Computed values

gas-phase reaction SnH3Ph → SnH2 + C6H6
functional: transition-state theory on r2SCAN-D4//PBE0-D3(BJ)
remark: not checked against measurements
log10(k∞/s⁻¹) at 200 °C: -7.9
log10(k∞/s⁻¹) at 300 °C: -4.2
log10(k∞/s⁻¹) at 400 °C: -1.5